Calculated properties

La-Ni-Al-Sn compound La2Ni3AlSn4 (P-4m2)
functional: r2SCAN
unscreened free-carrier plasma energy ħω_p: 3.99 eV
minimum unscreened plasma energy over polarizations: 2.50 eV
lowest plasmon frequency: 13.81 eV
fraction of incident sunlight absorbed by an opaque specimen: 47 %
VLT (10 nm film): 28 %
hyperbolic bandwidth: 0.00 eV

Ti-Ir-Pt-Zn compound TiIrPtZn (F-43m)
functional: r2SCAN
absorption cross section per unit volume of a small sphere in water from 400 to 700 nm: 10 μm²/μm³
absorption cross section per unit volume of a small sphere in water from 700 to 1350 nm: 6.3 μm²/μm³

CaCoAgGe (P4/nmm)
functional: r2SCAN
Im ε_inter at ħω = 0.5 eV: 29
Im ε_inter at ħω = 0.75 eV: 33
Im ε_inter at ħω = 1 eV: 34
Im ε_inter at ħω = 1.25 eV: 21
Im ε_inter at ħω = 1.5 eV: 14
Im ε_inter at ħω = 2 eV: 11

NiAs-type CoSe (P63/mmc)
functional: HSE06
computed VBM–CBM gap: 0.0 eV